First-principles data

amorphous phase of InGaZnO4 (3 K/ps quench), Zn atom (bonded to 5 O at 2.00 to 2.27 Å), quenched structure 4, no defects / r2SCAN meta-GGA (remark: such values missed their lab check; a learned potential made the glass) / ⁶⁷Zn quadrupolar coupling constant C_Q: -20.0 MHz / EFG asymmetry parameter η: 0.64